With r2SCAN molecular dynamics, we obtain for the recoil ejection of Al from the surface of clean Al(111) (kick 50° from the outward normal at a random open azimuth to the Al atom, which has 9 Al-Al bonds to the surface and is outermost, 0.83 nm² cell at 0 K, one trajectory after a recoil of 6.658 eV) a strongest attractive force pulling the aluminum atom back towards the surface of 1.18 eV/Å, an outward normal displacement of Al at peak force of 2.76 Å, a zenith angle of the direction of travel as the ejected Al clears the surface of 51 °, a kinetic energy of Al parallel to the surface at the moment of escape of 0.73 eV, a slab KE as Al clears the surface of 0.73 eV and a maximum substrate atom displacement at the moment of Al escape of 0.46 Å.